Task: estimate the DFT-r2SCAN result for Ag2YbSi2 in I4/mmm.
Answer: unscreened plasma energy of free electrons 4.41 eV, least unscreened plasma energy over polarisations 4.16 eV, lowest plasmon 14.93 eV, sunlight absorbed by an opaque piece 46 %, daylight through a 10 nm film 35 % and width of hyperbolic range 0.00 eV

Q: What does r2SCAN+rVV10 give for C32H34N2O2S2 in P-1?
A: The mean Bader charge (C) is 0.12 e, the mean Bader charge (H) is 0.02 e, the mean Bader charge (O) is -1.22 e, the mean Bader charge (N) is -1.31 e and the mean Bader charge (S) is 0.33 e.

Q: What does r2SCAN+U give for V2Ti3O9 in C2/c?
A: The electron mass (along c) is 2.2 m_e and the electron mass (along b) is 4.5 m_e.

Task: estimate the r2SCAN+rVV10 result for C10H12CoN6O6 in C2/c.
Answer: electron density of states mass 8.6 m_e, effective density of conduction states at 300 K 6.3e+20 per cm³, distance to the next conduction band of its spin 0.00 eV, distance to the conduction bottom of the other spin 0.05 eV, hole density of states mass 16 m_e and effective density of valence states at 300 K 1.6e+21 per cm³